DFT results

TaN(10-11) surface [P-62m, no. 189], 4.9 Å thick layer / GGA-PBE / calculated bandgap 0.00 eV; vs expt.: bulk TaN (ε, hexagonal, P-62m): band gap 0 eV (a metal, no gap)
NaLiCu2O2 [Immm] / HSE06+D4 / calculated bandgap 2.51 eV
ordered Ta0.75Nb0.25C(110) surface [P4/mmm, no. 123], 6.7 Å thick layer / GGA-PBE / calculated bandgap 0.00 eV
MnTiCa2O6 [P4/mmm, no. 123] / WC / calculated bandgap 0.26 eV